Computed values

Q: What does r²SCAN give for N on O's site next to a vacancy of O in cubic Sc2O3 [Ia-3] (charge +1, C1 symmetry)?
A: The length of the shortest N–Sc bond at the defect center is 1.995 Å and the net integrated spin magnetization is 0 μ_B.